- monoclinic InAlGaAs$_{3}$ (Cm, #8): GGA-PBE formation energy -0.3 eV/atom
- Sr2Nd2Mn3O10 (I4/mmm): PBE+U formation energy -2.8 eV/atom